Simulation summary

Q: What does RPBE on rescaled rev-vdW-DF2 geometries give for inward hopping of N at the Al termination of RuAl(100) (the most weakly bound atom of an adsorbed layer of 5.6 N atoms/nm² (4 per cell), with the others left on the surface, from its most stable site up to 2.15 Å deep to that 2.15 to 4.3 Å deep) (remark: not checked against measurements; metastable, as a structure with another adatom moved lies lower; a lower minimum on the outer side makes the barrier from there higher; not the effective barrier, as the route passes a lower minimum that would trap the atom)?
A: The energy of the saddle point relative to the starting site (without zero-point energy) is 1.34 eV.

Q: What does r2SCAN+rVV10 on rescaled rev-vdW-DF2 geometries give for inward migration of C at Si-terminated C49-TiSi2(021) (axes a < c < b, 1.2 C atoms/nm², from its most stable site up to 2.37 Å deep to that 2.37 to 4.73 Å deep) (remark: not checked against measurements; the real surface would probably be partly covered by its own adatoms; a lower route may have been missed; not the effective barrier, as the route passes a lower minimum that would trap the atom)?
A: The energy of the saddle point relative to the starting site (without zero-point energy) is 2.80 eV.

Task: estimate the RPBE on rescaled rev-vdW-DF2 geometries result for outward transport of sulfur atoms at the TaSi2 (10-12) facet terminated by silicon (1.0 S atoms/nm², from its most stable site 2.15 to 4.3 Å deep to that up to 2.15 Å deep) (remark: not checked against measurements; a host atom moved far off its site; metastable, as a structure with a displaced host atom lies over 1 eV lower; the saddle leads to a state with a displaced host atom; not the effective barrier, as the route passes a lower minimum that would trap the atom).
Answer: energy of the saddle point relative to the starting site (without zero-point energy) 0.09 eV

Q: What does rev-vdW-DF2 give for outward Cl diffusion at RhAl(110) (Al/Rh termination) (1.3 Cl atoms/nm², from its most stable site 2.15 to 4.3 Å deep to that on the surface) (remark: not checked against measurements; the saddle leads to a state with a displaced host atom; not the effective barrier, as the route passes a lower minimum that would trap the atom)?
A: The energy of the saddle point relative to the starting site (without zero-point energy) is 0.03 eV.

Q: What does r2SCAN+rVV10 on rescaled rev-vdW-DF2 geometries give for inward diffusion of F at the Ru(10-11) surface (1.5 F atoms/nm², from its most stable site up to 2.15 Å deep to that 2.15 to 4.3 Å deep) (remark: not checked against measurements; the saddle leads to a state with a displaced host atom; not the effective barrier, as the route passes a lower minimum that would trap the atom)?
A: The energy of the saddle point relative to the starting site (without zero-point energy) is 0.24 eV.

Task: estimate the r2SCAN+rVV10 on rescaled rev-vdW-DF2 geometries result for inward diffusion of N at the Co/Si-terminated CoSi(100) surface (the most weakly bound atom of an adsorbed layer of 10.3 N atoms/nm² (8 per cell), with the others left on the surface, from its most stable site on the surface to that up to 2.15 Å deep) (remark: not checked against measurements; the slab may have a lower magnetic state; metastable, as a structure with another adatom moved lies over 1 eV lower; a whole plane shifted sideways, so it may depend on the slab's size; the saddle leads to a state with a displaced host atom; not the effective barrier, as the route passes a lower minimum that would trap the atom).
Answer: energy of the saddle point relative to the starting site (without zero-point energy) 0.15 eV

Q: What does r2SCAN+rVV10 on rescaled rev-vdW-DF2 geometries give for outward P diffusion at NiSi(111) (Ni/Si termination) (axes b < a < c, 1.3 P atoms/nm², from its most stable site up to 2.15 Å deep to that on the surface) (remark: not checked against measurements; metastable, as a structure with a displaced host atom lies over 1 eV lower; the saddle leads to a state with a displaced host atom; not the effective barrier, as the route passes a lower minimum that would trap the atom)?
A: The energy of the saddle point relative to the starting site (without zero-point energy) is 0.05 eV.

Task: estimate the rev-vdW-DF2 result for N diffusion toward the bulk at the tetragonal MoSi2(112) surface with Si termination (1.2 N atoms/nm², from its most stable site up to 2.15 Å deep to that 2.15 to 4.3 Å deep) (remark: not checked against measurements; not the effective barrier, as the route passes a lower minimum that would trap the atom).
Answer: energy of the saddle point relative to the starting site (without zero-point energy) 1.27 eV

Task: estimate the r2SCAN+rVV10 on rescaled rev-vdW-DF2 geometries result for outward diffusion of O at the N-terminated ε-TaN(10-11) surface (the most weakly bound atom of an adsorbed layer of 9.5 O atoms/nm² (8 per cell), with the others left on the surface, from its most stable site up to 2.15 Å deep to that on the surface) (remark: not checked against measurements; the layer reconstructs the surface, and other reconstructions may be lower; a whole plane shifted sideways, so it may depend on the slab's size; the highest saddle may be that of a move along the surface; the saddle leads to a state with a displaced host atom; not the effective barrier, as the route passes a lower minimum that would trap the atom).
Answer: energy of the saddle point relative to the starting site (without zero-point energy) 2.23 eV